Computed values

compound	case	theory	restoring force on the GeF group at t = 15.37 fs [eV/Å]	restoring force on the GeF group at t = 31.95 fs [eV/Å]	restoring force on the GeF group at t = 50.79 fs [eV/Å]	restoring force on the GeF group at t = 73.67 fs [eV/Å]	restoring force on the GeF group at t = 96.55 fs [eV/Å]	restoring force on the GeF group at t = 122.71 fs [eV/Å]
surface formed when 6.3 F atoms per nm² are added to clean Ge(100) with p(2×2) dimer buckling	recoil ejection of GeF from the surface, 6.209 eV center-of-mass recoil of GeF along the outward normal, with its Ge atom 1.64 Å below the highest atom and 3 Ge-Ge bonds to the substrate, cell area 1.28 nm², T = 0 K, one trajectory	r2SCAN molecular dynamics	2.78	3.22	1.56	0.79	0.87	0.77